{"formula": "Na at an W site in a-W50Si20N30", "case": "sample mean, one value per site", "xc": "r²SCAN", "remark": "a learned potential made the glass", "Bader charge of Na [e]": 0.79, "V_Bader(Na) [Å³]": 6.6, "local magnetic moment of Na [Bohr magnetons]": 0, "distance between Na and the closest atom [Å]": 2.13}
{"formula": "iridium monosilicide", "sg": "Pnma, orthorhombic", "case": "added Na atom, occupying an Ir site after displacing its Ir atom", "xc": "r²SCAN", "Bader charge on Na [e]": 0.77, "magnetic moment on the Na atom [Bohr magnetons]": 0, "relaxation volume [Å³]": 24.3, "shortest sodium-silicon distance [Å]": 2.61, "shortest sodium-iridium distance [Å]": 2.69}